Calculated properties

NbMoAs₂S₄ (P2₁/m, monoclinic) by r²SCAN -> formation energy per atom -0.79 eV/atom